First-principles data

[r²SCAN+U] ZnVO3 (space group P-1): slope of Eg versus pressure = -14.9 meV/GPa, theoretical band gap volume deformation potential = 0.64 eV, theoretical V(∂Eg^dir/∂V) = 1.62 eV, B = 42.8 GPa